Calculations on neutral V$_{\mathrm{Mg}}$ in Mg$_{3}$PtPd$_{2}$Zn$_{3}$ (P$\bar{6}$2m, #189) (27-atom cell) with r2SCAN yield a mean outward shift of the defect site's first shell of neighbours of -0.088 Å and a largest shift of a host atom of 0.198 Å.
Calculations on neutral v$_{\mathrm{N}}$ (site 1 of 3) in VW$_{5}$N$_{6}$ (P$\bar{6}$m2, #187) (48-atom cell) with r2SCAN yield a mean outward shift of the defect site's first shell of neighbours of -0.048 Å and a largest shift of a host atom of 0.100 Å.
With r2SCAN, we obtain for MnFeAu$_{4}$Ag$_{12}$ (P$\bar{1}$, #2) (remark: doubtful: it includes the strain energy of another functional's geometry) an energy of formation of 0.00 eV per atom.
With HSE06, we obtain for the (001) surface of CaMnF$_{6}$ (Fm$\bar{3}$m, #225) (4.0 Å film) a mean distance to the nearest neighbour of 1.860 Å, a distance between the film's outermost nuclei of 3.523 Å and a shortest distance between two atoms of 1.761 Å.
With r2SCAN, we obtain for a neutral Ba vacancy in BaLaPd2As2 (P-3m1) (24-atom cell) a density of states within about 0.4 eV of the Fermi level of 0.579 states/eV per atom.
With PBEsol, we obtain for a (10-10) film of RuZn$_{2}$Si (about 10 Å thick (on the ordered crystal's own axes)) a calculated band gap of 0.00 eV.
Calculations on Cu$_{2}$Al$_{2}$STe$_{3}$ (C2, #5) with LDA yield a calculated widest gap near the Fermi level of 1.090 eV and a calculated gap between filled and empty levels of 1.090 eV.
With SG4, we obtain for FrICl₂ (R3̄m, No. 166) a bulk modulus of 9 GPa.
With HSE06, we obtain for Cd$_{\mathrm{Ga}}$ in a sheet of GaSF (1 in 12) an electron affinity of 8.51 eV.
Calculations on Hf2V3Fe (P63/mmc) with PET-OMat-S (machine-learned potential) (remark: without LO-TO splitting) yield a top optical phonon of 326 cm⁻¹.
Calculations on Sb$_{\mathrm{Ge}}$ in Pt$_{3}$Ge$_{2}$Si$_{2}$ (P$\bar{1}$, #2) (1 in 10) with mBEEF yield a density of states within about 0.4 eV of the Fermi level of 0.287 states/eV per atom.
With r²SCAN+rVV10, we obtain for Pb$_{\mathrm{Lu}}$ in LiLuC$_{2}$O$_{6}$ (R$\bar{3}$, #148) (1 in 4) a net spin moment of the cell of 1 μB and a largest spin moment on one atom of 0.195 μB.